Calculated properties

At the r2SCAN+rVV10//rev-vdW-DF2 level, the reaction NH3* → NH2* + H* on Mo(321) precovered with 9.0 C per nm² (1.11 nm² cell) (remark: the same calculation in rev-vdW-DF2 missed its lab check on clean surfaces' barriers; the surface itself rearranges; the layer rearranges into a higher form than its reference, and a lower one may exist; the search may have missed a lower arrangement of the layer; may include a further rebuilding of the surface) shows a reverse activation barrier from the separately adsorbed products of 1.69 eV.